## YBa2Cu3O7 (space group Pmmm)
WC results
remark: doubtful
N(E) within ~0.4 eV of E$_{F}$: 0.425 states/eV per atom

## YCoGa$_{5}$ (space group #123), Ni$_{\mathrm{Co}}$ defect, 1 in every 4 substituted
BLYP results
N(E) within ~0.4 eV of E$_{F}$: 0.375 states/eV per atom

## Heusler TiAlRu$_{2}$ (space group #225), Nb$_{\mathrm{Al}}$ defect, 25% Nb substitution
DFT (PBE) results
remark: doubtful
N(E) within ~0.4 eV of E$_{F}$: 0.419 states/eV per atom

## AuAg$_{3}$ (space group #187)
vdW-DF results
N(E) within ~0.4 eV of E$_{F}$: 0.277 states/eV per atom

## RuC2 (space group Pmmn)
DFT (PBEsol) results
N(E) within ~0.4 eV of E$_{F}$: 0.520 states/eV per atom

## CdGeP$_{2}$ (space group #160), Al$_{\mathrm{Ge}}$ defect, 1 in every 7 substituted
DFT (PBEsol) results
N(E) within ~0.4 eV of E$_{F}$: 0.248 states/eV per atom

## TaSiC2 (space group P3m1)
DFT (PBEsol) results
N(E) within ~0.4 eV of E$_{F}$: 0.316 states/eV per atom

## ordered Hf$_{0.75}$Zr$_{0.25}$N (space group #8), neutral Hf$_{\mathrm{Zr}}$ defect, 40-atom host supercell
DFT-LDA results
N(E) within ~0.4 eV of E$_{F}$: 0.248 states/eV per atom

## RhIrO$_{4}$ (space group #65), neutral N$_{\mathrm{i}}$ defect, 24-atom host supercell
r2SCAN meta-GGA results
N(E) within ~0.4 eV of E$_{F}$: 0.449 states/eV per atom

## PtSeTe (space group P3m1)
PBE+D3(BJ) results
N(E) within ~0.4 eV of E$_{F}$: 0.330 states/eV per atom

## ScZrRu$_{3}$Ni$_{3}$ (space group #115), Fe$_{\mathrm{Ru}}$ defect (next to 4 Ni, 4 Ru and 4 Zr), 8.33% Fe substitution
DFT (PBEsol) results
N(E) within ~0.4 eV of E$_{F}$: 1.047 states/eV per atom
electron spin polarization in an energy window around E$_{F}$: -1.17 %
total spin magnetic moment of the cell: 1.712 μB
largest local spin magnetic moment μ$_{spin}$: 1.949 μB

## CoIr$_{3}$Ga$_{12}$ (space group #38)
DFT (PBEsol) results
N(E) within ~0.4 eV of E$_{F}$: 0.273 states/eV per atom
mixing energy relative to IrGa$_{3}$ and CoGa$_{3}$ in the P42/mnm structure: -2.524 meV/atom

## LaAuGe (space group #186), neutral N$_{\mathrm{i}}$ defect, 24-atom host supercell
DFT (PBEsol) results
N(E) within ~0.4 eV of E$_{F}$: 0.250 states/eV per atom

## ordered Si$_{0.5}$Sn$_{0.5}$ (space group #156), As$_{\mathrm{Sn}}$ defect (next to 3 Si and 1 Sn), 1 in every 12 substituted
DFT (PBEsol) results
N(E) within ~0.4 eV of E$_{F}$: 0.277 states/eV per atom

## rocksalt EuS, Sb$_{\mathrm{S}}$ defect, 6.25% Sb substitution
DFT (PBEsol) results
N(E) within ~0.4 eV of E$_{F}$: 0.872 states/eV per atom
electron spin polarization in an energy window around E$_{F}$: 84.89 %
total spin magnetic moment of the cell: 110.5 μB
largest local spin magnetic moment μ$_{spin}$: 6.744 μB

## Li2Ga (space group Cmcm), neutral Ga-on-Li antisite (8-fold site), 36-atom cell
r2SCAN meta-GGA results
N(E) within ~0.4 eV of E$_{F}$: 0.201 states/eV per atom

## FePdPb$_{4}$ (space group #97), Cu$_{\mathrm{Fe}}$ defect, 25% Cu substitution
DFT (PBEsol) results
N(E) within ~0.4 eV of E$_{F}$: 0.656 states/eV per atom
electron spin polarization in an energy window around E$_{F}$: -36.48 %
total spin magnetic moment of the cell: 7.389 μB
largest local spin magnetic moment μ$_{spin}$: 2.600 μB

## LaIrSi3 (space group I4mm), Al substituting for Si (5-fold site), 16.7% Al
DFT (PBEsol) results
N(E) within ~0.4 eV of E$_{F}$: 0.320 states/eV per atom

## ordered Zr$_{0.5}$Ti$_{0.5}$Si (space group #31), neutral Ti$_{\mathrm{Zr}}$ defect, 32-atom host supercell
r2SCAN meta-GGA results
N(E) within ~0.4 eV of E$_{F}$: 0.356 states/eV per atom

## MoIr (space group #166), neutral V$_{\mathrm{Ir}}$ defect, 32-atom host supercell
DFT (PBEsol) results
N(E) within ~0.4 eV of E$_{F}$: 0.860 states/eV per atom

## NaAlTe$_{2}$ (space group #38), As$_{\mathrm{Te}}$ defect (4-fold site), 1 in every 18 substituted
PBE+D3(BJ) results
N(E) within ~0.4 eV of E$_{F}$: 0.342 states/eV per atom

## TiNbCN (space group I-4m2)
SCAN results
N(E) within ~0.4 eV of E$_{F}$: 0.333 states/eV per atom

## Sn4Si4C5Ge3 (space group Pm), N substituting for C (next to 2 Si and 2 Sn), 1 in 10
DFT (PBEsol) results
N(E) within ~0.4 eV of E$_{F}$: 0.167 states/eV per atom

## CuZnS$_{2}$ (space group #115), neutral Zn$_{\mathrm{Cu}}$ defect, 32-atom host supercell
DFT-LDA results
N(E) within ~0.4 eV of E$_{F}$: 0.512 states/eV per atom